DFT results

AlH(CH3)2Cl* + NiCl* -> Al(CH3)2Cl* + NiHCl* on Al-terminated Ni2Al3 (10-11) by rev-vdW-DF2 (remark: this method missed its lab check; no saddle was found on the path) => energy barrier of the proposed pathway from the isolated adsorbed reactants 0.36 eV